BaAl2SnO6 (I-42m) | DFT-PBEsol | mean atomic volume: 10.9 A^3/atom
Pd2Ge (P63/mmc), at 4.5 GPa | DFT-PBEsol | electronic DOS in a window of about ±0.2 eV centered on the Fermi energy: 0.482 states/eV per atom
diamond cubic elemental tin | DFT-PBEsol | empirical-model Hv: 3.324 GPa | v_L (polycrystal): 3.556 km s⁻¹ | S-wave velocity of the polycrystalline material: 1.968 km s⁻¹ | θ_D from the mean sound velocity: 200.2 K [experimental value: Debye temperature 210 K (gray); Sn (I41/amd): transverse speed of sound 1740 m/s, or 1.74 km/s; Sn (body-centred tetragonal, I41/amd): Knoop hardness 7 kgf/mm²; Sn (tetragonal, I41/amd): longitudinal speed of sound 3293 m/s (polycrystal)]
Hf3ZrO8 (C2/c) | SevenNet-l3i5 (machine-learned potential) | formation energy: -3.45 eV/atom
InAl2Sb3 (P3m1) | DFT-r2SCAN | S-wave velocity of the polycrystalline material: 2.462 km s⁻¹ | θ_D from the mean sound velocity: 258.6 K
Ru7Co (Amm2), +1% uniaxial strain along [001] | DFT-PBEsol | length of lattice vector a: 2.667 Å | lattice constant b: 8.383 Å | cell parameter along the c axis: 9.311 Å | crystal density: 12.23 g/cm³ | ⟨d_NN⟩: 2.583 Å | min. Ru–1NN distance: 2.571 Å
InGaO3 (R-3) | DFT-PBEsol | lowest optical-branch frequency at the BZ center (negative for an imaginary mode): 131.8 cm-1 | average high-frequency dielectric constant: 4.776 | zero-frequency electronic refractive index (directional average): 2.185
Si2CGe (R3m), +3% uniaxial strain along [0001] | r2SCAN+rVV10 | mean atomic volume: 15.1 A^3/atom